Calculated properties

We ran r2SCAN meta-GGA on an O atom (bonded to 2 In and 2 Zn; 3.51 Å from the defect) at an O vacancy (charge 0; the missing O was bonded to 3 In and 1 Ga; nearest metals In at 2.0 Å, Ga at 2.0 Å, In at 2.2 Å, In at 2.5 Å and Zn at 3.5 Å) in a-InGaZnO₄ at a low density of 4.75 g/cm³ (remark: such values missed their lab check; a learned potential made the glass) and found that its ¹⁷O C_Q is 2.44 MHz and its EFG asymmetry parameter η is 0.44.